Calculated properties

1. MnIr2 in Pnma, No. 62: r²SCAN ρ × λ (worst axis) 26.7 ×10⁻¹⁶ Ω m²
2. SrCu9Al4 in I4/mcm: r²SCAN ρ × λ (worst axis) 16.2 ×10⁻¹⁶ Ω m²
3. Sr2Ca2Pt3 in R-3m, No. 166: r²SCAN ρ × λ (worst axis) 42.5 ×10⁻¹⁶ Ω m²
4. Ti9In2Ga in P4/mmm, No. 123: r²SCAN ρ × λ (worst axis) 24.1 ×10⁻¹⁶ Ω m², spin polarization P of the electric current 13 %
5. Zr5IrCu4 in P4/mmm, No. 123: r²SCAN ρ × λ (worst axis) 112 ×10⁻¹⁶ Ω m²
6. Fe3NiRh12 in P4/mmm: r²SCAN ρ × λ (worst axis) 13.0 ×10⁻¹⁶ Ω m², spin polarization P of the electric current 12 %
7. Fe9Ge in C2/m: r²SCAN ρ × λ (worst axis) 14.3 ×10⁻¹⁶ Ω m², spin polarization P of the electric current 69 %
8. Pd3S2 in R32, No. 155: r²SCAN ρ × λ (worst axis) 22.6 ×10⁻¹⁶ Ω m²